Calculated properties

We ran transition-state theory on rev-vdW-DF2//r²SCAN+rVV10 (no better than guessing on published processes) on the initial uptake of bis(ethylcyclopentadienyl)ruthenium with no inhibitor on bare Rh(111) versus methylated amorphous SiO2 (a model of SiOCH), with 2.8 Si-CH3 and 1.4 OH per nm² (precursor at 10 Pa) (remark: this method missed its lab check on sticking probabilities; first steps on ideal surfaces, not a film's selectivity; one patch of a glass that a learned potential made; the slab may have a lower form; this approach missed its lab check on selectivity; uptake on Rh(111) may be too high; uptake on SiOCH may be too high) and found that its log10(R_Rh(111)/R_SiOCH) for uptake at 250 °C is 17.8 and its log10(R_Rh(111)/R_SiOCH) for uptake at 350 °C is 15.0.

We ran transition-state theory on rev-vdW-DF2//r²SCAN+rVV10 on the reaction Si-H* + Hf(OtBu)4 → Si-Hf(OtBu)3* + tBuOH (Hf(OtBu)4 = tetrakis(tert-butoxo)hafnium) on H-terminated 4H-SiC(0001) (one H per surface Si atom) (1.56 nm² periodic slab, gas held at 10 Pa) (remark: this method missed its lab check on sticking probabilities; from a constrained structure, not a true saddle; on the hexagonally stacked one of this polytype's two terraces; with estimated vibrations) and found that its log10 of the net rate per site in s⁻¹ at 150 °C, ignoring competing reactions is -26.0, its log10 of the net rate per site in s⁻¹ at 250 °C, ignoring competing reactions is -22.3, its log10 of the net rate per site in s⁻¹ at 350 °C, ignoring competing reactions is -19.7 and its log10 of the net rate per site in s⁻¹ at 450 °C, ignoring competing reactions is -17.8.

When the reaction N-H* + Ru(dmbd)(CO)3 → N-Ru(CO)3(dmbd·H)* (Ru(dmbd)(CO)3 = tricarbonyl(2,3-dimethylbutadiene)ruthenium) on amorphous Si2N2O with 1.7 NH2, 3.4 OH and 3.4 NH per nm² (1.18 nm² cell) is calculated with HSE06-D3(BJ)//r²SCAN+rVV10 (remark: not checked against measurements; its edge-sharing tetrahedra may be unusually reactive; one patch of a glass that a learned potential made; the slab has a lower form), the ΔE, separated reactants → adsorbed products is 0.69 eV.

When the reaction Ru(tmm)(CO)3 → Ru(tmm)(CO)2* + CO (Ru(tmm)(CO)3 = tricarbonyl(trimethylenemethane)ruthenium) at a full inhibitor layer of pinacolborane (bound by HBpin + H* → BC6H12O2* + H2; 1.7 per nm²), less one molecule per cell, on a-Si3N4 surface bearing 4.3 NH2 groups and 4.3 NH groups per nm² (A = 1.16 nm² per cell) is calculated with r²SCAN+rVV10 (remark: not checked against measurements; an unconfirmed saddle; its edge-sharing tetrahedra may be unusually reactive; one patch of a glass that a learned potential made; the slab has a lower form), the ΔE‡ relative to the separated reactants is 0.91 eV, the barrier height measured from the adsorbed state is 1.70 eV and the change in transition-state energy due to the inhibitor (inhibited − uninhibited, most favorable site on each) is -0.01 eV.

We ran optB88-vdW//r²SCAN+rVV10 on the reaction [C6H6N]* + MoCl5 → Cl* + [C6H6N]MoCl4* at a full inhibitor layer of aniline (bound by aniline → C6H6N* + ½ H2; 3.3 per nm²) on bare Ru(10-10) slab (A = 0.92 nm² per cell) (remark: not checked against measurements; its electronic state is in doubt; r2SCAN+rVV10's magnetism here may be an artefact; the adsorbed precursor is ionized, so this holds only at about one per cell) and found that its barrier height measured from the adsorbed state is 0.62 eV.

When the reaction N-H* + Ru(tmm)(CO)3 → N-Ru(CO)3(tmm·H)* (Ru(tmm)(CO)3 = tricarbonyl(trimethylenemethane)ruthenium) on silicon (100)-(2×1) surface in which every dimer carries one NH2 group and one hydrogen atom (NH2 always on the same side of the row) (A = 1.18 nm² per cell) is calculated with r²SCAN+rVV10 (remark: not checked against measurements), the ΔE, separated reactants → adsorbed products is 0.00 eV.

When the initial uptake of (benzene)(1,3-cyclohexadiene)ruthenium with no inhibitor on bare (0001)-oriented Ru relative to (0001)-oriented β-Si3N4 with surface group densities of 6.0 nm⁻² for OH and 6.0 nm⁻² for NH (precursor supplied at 10 Pa) is calculated with transition-state theory on r²SCAN+rVV10 (no better than guessing on published processes) (remark: this method missed its lab check on sticking probabilities; first steps on ideal surfaces, not a film's selectivity; the limits are for a further step that takes 1 s or no time; the slab has a lower form; this approach missed its lab check on selectivity; uptake on Ru(0001) may be too high; uptake on hydroxylated Si3N4 may be too low), the lower bound of log10 of the Ru(0001)-to-hydroxylated-Si3N4 uptake-rate ratio at 150 °C is 7.5, the lower bound of log10 of the Ru(0001)-to-hydroxylated-Si3N4 uptake-rate ratio at 250 °C is 7.1, the lower bound of log10 of the Ru(0001)-to-hydroxylated-Si3N4 uptake-rate ratio at 350 °C is 6.9, the upper-bound log₁₀ uptake-rate ratio, Ru(0001)/hydroxylated Si3N4, at 150 °C is 18.4, the upper-bound log₁₀ uptake-rate ratio, Ru(0001)/hydroxylated Si3N4, at 250 °C is 18.5 and the upper-bound log₁₀ uptake-rate ratio, Ru(0001)/hydroxylated Si3N4, at 350 °C is 18.6.

When the reaction [C4H9S]* + MoO2Cl2 → Cl* + [C4H9S]MoO2Cl at a full inhibitor layer of butanethiol (bound by BuSH → C4H9S* + ½ H2; 5.0 per nm²) on (110)-oriented Mo with a (2×1) superstructure of O in threefold hollows (one O per two surface Mo atoms) (1.82 nm² periodic slab, gas held at 10 Pa) is calculated with transition-state theory on rev-vdW-DF2//r²SCAN+rVV10 (remark: not checked against measurements; from a constrained structure, not a true saddle; the top may be a constrained point on the way into the layer; with estimated vibrations), the Arrhenius activation energy Ea with the adsorbed state as initial state, T = 400 °C is 1.58 eV, the common logarithm of the forward reaction rate coefficient (per second, from the adsorbed state) at 400 °C is 0.3, the log10 of the backward rate constant (s⁻¹) at 400 °C is 12.0 and the log10 of the reactive sticking probability at 400 °C is -12.8.